Calculated properties

r2SCAN predicts that FeKO3 (R3) has a formation energy of -1.46 eV/atom.

MACE-MPA-0+D3(BJ) (machine-learned potential) predicts that LaTaO4 (lanthanum tantalate) (P4/nbm) has a formation energy of -3.44 eV/atom.

MACE-MPA-0 (machine-learned potential) gives FeMn2Ta3 (P4/mmm) a formation energy of -0.25 eV/atom.

r2SCAN gives WBaF6 (Fm-3m) a formation energy of -3.05 eV/atom.